Simulation summary

- NbWSi4, (100) film, about 8 Å thick ({001} on the underlying tetragonal axes), with As for the outermost Si: DFT-PBEsol average DOS within approximately ±0.2 eV of the Fermi level 0.513 states/eV per atom
- TaW2MoN4 [P3m1]: DFT-PBE mean atomic volume 10.4 Å³ per atom
- ordered AlTe0.5Se0.25S0.25 [P3m1], neutral V_Al defect (site 1 of 4), supercell size: 32 atoms: PBE+D3 (remark: doubtful) net spin magnetisation per cell 0.442 Bohr magnetons, maximum atom-resolved spin moment 0.077 Bohr magnetons
- CuYOS (11-20) surface [R3m], 9.5 Å slab: WC (remark: doubtful: it includes the strain energy of another functional's geometry) specific surface energy 0.98 J m⁻²
- RuCoNiGe6 [P3m1], As_Ge defect (next to 1 Co, 6 Ge and 3 Ru), 1 out of 24: SevenNet-0 (machine-learned potential) substitution energy E_sub -0.27 eV
- PtSeTe [P3m1], sheet, 1 layer: DFT-PBEsol computed minimum direct energy gap 1.241 eV
- Ni2GeSi [P21/m]: DFT-PBEsol mean atomic volume 12.5 Å³ per atom
- CuCoAl2 (110) surface [P4/mmm], 4.0 Å slab: DFT (LDA) work function Φ 4.93 eV
- ordered CdSe0.5Te0.5 (11-20) surface [P3m1], 9.1 Å slab: DFT-PBE specific surface energy 0.17 J m⁻²
- ZrSe3 [P21/m], sheet, 2 layers: rev-vdW-DF2 ionization potential 5.40 eV
- SnGeSb2Se2Te3 [Cm], (010) surface, 8.9 Å film: DFT-PBEsol (remark: doubtful) work function Φ 4.68 eV
- ZrTiS6, sheet: DFT-r2SCAN (remark: doubtful) CBM depth below vacuum 5.16 eV
- RbBSe3 (010) surface [P21/c], 18.4 Å slab: HSE06@PBE computed band gap 2.56 eV
- ordered Hf0.5Zr0.5Se2 [P-3m1], neutral V_Zr defect, 24-atom supercell, referenced to the pure elements: DFT-PBE (remark: doubtful: it includes the strain energy of another functional's geometry) formation energy E_f 7.02 eV
- cubic AlN (110) surface [F-43m], 7.7 Å slab: HSE06@PBE ionization potential 6.42 eV [experiment: AlN (P63mc): ionisation energy 9.5 eV (air-exposed epitaxial film, unchanged after sputter and anneal, synchrotron ARUPS)]
- HfSiN2O [Cm]: MACE-MPA-0 (machine-learned potential) Voigt–Reuss–Hill shear modulus 58.72 GPa, Young's modulus E in the Hill approximation 146.3 GPa, largest normal-mode wavenumber at the simulation cell's Brillouin-zone center 875.9 cm⁻¹, Voigt-Reuss-Hill Poisson ratio ν_VRH 0.246, polycrystalline P-wave velocity 5.473 km/s, polycrystalline shear wave velocity 3.178 km/s